Simulation summary

1. Si3H8 adsorbed on Si-terminated TaSi2(10-12) precovered with 3.9 N(CH3)2 per nm², 1.53 nm² cell: rev-vdW-DF2 (remark: an adsorbed state may be short-lived; it may split as it lands) longest Si-H bond length in the adsorbate 1.50 Å, internal Si-Si bond length of the adsorbate 2.35 Å
2. SiH3Cl adsorbed on Si-terminated C54-TiSi2(111) precovered with 3.9 (Cp) per nm², 1.82 nm² cell: rev-vdW-DF2 (remark: the layer has a lower arrangement that the search missed) longest Si-H bond length in the adsorbate 1.49 Å, Si–Cl bond length in the adsorbate 2.09 Å